Simulation summary

Pb2Rb2Se3 (#14), (0 0 1) facet, slab: large by the study of adsorption in HSE06 (starting from r²SCAN+rVV10's structures) => E_ads(H) from HSE06 0.85 eV
TaPt7Pd8F48 (#2) by r²SCAN0 (remark: the magnetic order is undecided) => net magnetic moment μ 0.23 μB/atom
hatchite (PbAgTlAs2S5), germanium-on-arsenic substitution by the study of a defect (r²SCAN+rVV10, against HSE06's band edges) => E_form (mid-gap Fermi level, growth conditions favoring the defect) 0.66 eV
Sc5TaN6 (C2/m), interstitial F by r²SCAN => interstitial fluorine binding energy 0.76 eV, V(host + one F atom) − V(host) 12.6 Å³, M_tot(host cell + one F atom) − M_tot(host cell) 0.00 μ_B
AlAuNd (#62) by r²SCAN => cell volume per atom 22.2 Å³/atom
MgLa2GeO6 (#148) by HSE => calculated E_g (direct) 6.12 eV
η-Zn2Ti4N, (3 1 1) facet by r²SCAN+rVV10 => surface energy γ 2.36 J/m^2
Zn2Rh2B (#63), (0 1 0) facet by r²SCAN => vacuum work function 3.81 eV
Hg3Pd2Sc3 (#189), (20-21) facet by r²SCAN => surface energy γ 1.16 J/m^2
Rh2Ac3 (#167), (11-26) facet by r²SCAN => vacuum work function 2.73 eV
Cu2Au (Cmcm) by r²SCAN => cell volume per atom 13.6 Å³/atom
Ba4ZrO6 (R-3c) by DD-RSH-CAM with spin-orbit coupling => calculated band gap E_g 5.78 eV